Computed values

Ti-V-Ru compound Ti5VRu6 (No. 71) by r2SCAN -> volume 14.2 Å^3/atom
Ag1 As1 Pb1 Te3 (No. 11) by r2SCAN+rVV10 -> volume 28.7 Å^3/atom
Ba-Pt-Sn compound Ba3Pt4Sn4 (No. 71) by r2SCAN -> DOS at EF with SOC 0.52 per eV per atom
barium rhodium ruthenium oxide Ba2RhRuO6 (No. 12) by r2SCAN -> first-neighbor distance r(Ru–O) 1.96 Å, first-neighbor distance r(Rh–O) 2.03 Å, first-neighbor distance r(Ba–O) 2.65 Å